First-principles data

At the DFT-r2SCAN level, Mn₂FeAs (manganese iron arsenide) in Cmcm, No. 63 shows a ΔH_f of -0.2 eV atom⁻¹.